{"compound": "uvarovite (Ca₃Cr₂Si₃O₁₂)", "method": "r2SCAN+U", "formation energy [eV/atom]": -3.15, "observed": "formation enthalpy = -6034.6 kJ/mol, or -3.1272 eV/atom (uvarovite, 298 K)"}